crystal, symmetry, system, method, magnetic moment [μB per atom]
MgAu2CoC, P4/mmm, on the lattice of MgRh2CoC, HSE06 hybrid DFT, 0.4
SmZn5, No. 191, -, BEEF-vdW, 1.0
Ca2MnBiO6, No. 12, "ε = -2.4% along [010], all other strain components zero", DFT (PBEsol), 0.3
GdYP2, No. 166, -, DFT (PBEsol), 1.7
Mn2Pd2Ni3, C2/m, -, v2-sregTM, 1.4
NbTaCr2C4, No. 166, -, DFT (PBEsol), 0.4
MgCo2AsP, No. 42, Fmm2 configuration, HISS, 0.5
InRuO3, No. 62, -, r2SCAN meta-GGA, 0.2
MnAl, No. 221, under biaxial strain of -0.5% in the (110) plane, r2SCAN meta-GGA, 1.6
TiFe2In, No. 123, -, DFT (PBEsol), 0.3
BaCr2O5, No. 59, under uniaxial strain of +1.5% in the [001] direction, r2SCAN meta-GGA, 0.0
Ta2CrGe3C6, P3m1, -, MGGAC, 0.2
FeCo2Pt5Ni2, P2/m, -, LDA (VWN), 1.0
Fe3CoMn2, No. 12, under biaxial strain of -0.8% in the (001) plane, r2SCAN meta-GGA, 2.4
Fe4PdPtB4, P4/m, spins ferromagnetic, r2SCAN meta-GGA, 1.0
Fe7Ir, No. 139, -, MS0, 2.2